{"formula": "Zn6Pt3Sr2", "sg": "P-62m, hexagonal", "xc": "DFT (PBEsol)", "energy of formation [eV/atom]": -0.46}
{"formula": "C3N2H4I", "sg": "C2/m, monoclinic", "case": "nanosheet, 2 layers", "xc": "rVV10", "cleavage energy [J/m2]": 0.35}
{"formula": "Ga2Rh2Sr(100) surface", "sg": "I4/mmm, tetragonal", "case": "8.6 Å film", "xc": "HSE06 hybrid DFT", "work function [eV]": 3.54}
{"formula": "Zn2SrGe2(100) surface", "sg": "P4/nmm, tetragonal", "case": "8.7 Å film", "xc": "MS-B86bl", "remark": "doubtful: it includes the strain energy of another functional's geometry", "surface energy [J/m2]": 0.71}
{"formula": "GaVO4", "sg": "Cmcm", "case": "(110) surface, 13.8 Å film", "xc": "HSE03", "electron affinity [eV]": 3.41}
{"formula": "CdPb3S4(100) surface", "sg": "Imm2, orthorhombic", "case": "10.1 Å film", "xc": "optB86b-vdW", "ionization energy [eV]": 5.09}
{"formula": "Fr2Sb3", "sg": "Fmmm", "xc": "LAK", "remark": "doubtful: it includes the strain energy of another functional's geometry", "energy of formation [eV/atom]": -0.42}
{"formula": "Sn5Ag(100) surface", "sg": "Cmmm, orthorhombic", "case": "7.5 Å film", "xc": "DFT (PBEsol)", "work function [eV]": 4.04}
{"formula": "BiSrNa(10-10) surface", "sg": "P-62m, hexagonal", "case": "14.4 Å film", "xc": "r2SCAN meta-GGA", "ionization energy [eV]": 3.03}
{"formula": "InNaSeTe", "sg": "Cc, monoclinic", "xc": "DD-RSH-CAM", "computed widest gap near the Fermi level [eV]": 2.708, "computed gap between filled and empty levels [eV]": 2.708}
{"formula": "Lu2YFr3S6", "sg": "C2/m, monoclinic", "xc": "HSE06 hybrid DFT", "density [g/cm³]": 6.182, "mean distance to the nearest neighbour [Å]": 2.934, "lattice constant a [Å]": 7.031, "lattice constant b [Å]": 12.18, "lattice constant c [Å]": 8.488, "β of the conventional cell [°]": 106.0}
{"formula": "Ti6C2O(001) surface", "sg": "P42/mnm, tetragonal", "case": "13.7 Å film", "xc": "DFT (PBEsol)", "surface energy [J/m2]": 3.35}
{"formula": "ScKSe2(11-20) surface", "sg": "R-3m, rhombohedral", "case": "7.9 Å film", "xc": "HSE06 hybrid DFT", "surface energy [J/m2]": 0.47}
{"formula": "Sc5YN6", "sg": "P4/mmm, tetragonal", "case": "neutral nitrogen-site vacancy (VN) (site 3 of 4), 48-atom cell, from the pure elements", "xc": "r2SCAN meta-GGA", "remark": "doubtful", "defect formation energy [eV]": 3.78}
{"formula": "In4IrCu", "sg": "P4/mmm, tetragonal", "xc": "r²SCAN+D3(BJ)-ATM+SOC", "remark": "doubtful", "energy of mixing from IrIn2 and CuIn2 in the Fm-3m structure [meV/atom]": -6.834}
{"formula": "Ni3Pt2Co3", "sg": "Pmmm, orthorhombic", "xc": "OFR2", "density of states within about 0.4 eV of the Fermi level [states/eV per atom]": 1.097, "spin polarisation near the Fermi level [%]": -64.06, "largest spin moment on one atom [μB]": 1.905}